Simulation summary

## (010) Sc4CP2 surface in Pbam, thickness t = 5.2 Å
DFT-HSE06 results
work function: 2.97 eV

## Ti3Ta4C7 in R3m, substitutional Ag impurity at the Ti site (site 3 of 3), dopant: Ag, 16.7%
DFT-r2SCAN results
remark: doubtful: a label or description may not fit the structure that was computed
mean distance from the doped site to its 6 nearest neighbours: 2.455 Å